Simulation summary

Task: estimate the PET-MAD-S 1.6 (machine-learned potential) result for tetragonal Sn₂GeSi₅ (P4̄2m, tetragonal).
Answer: enthalpy of formation 0.12 eV/atom

Q: What does PET-OMat-S (machine-learned potential) give for PbS2 (Pa-3)?
A: The enthalpy of formation is -0.30 eV/atom.